PBE+U gives CrTaO4 in #31 (spins alternating (001) planes) a maximum site-projected spin moment of 2.889 μB.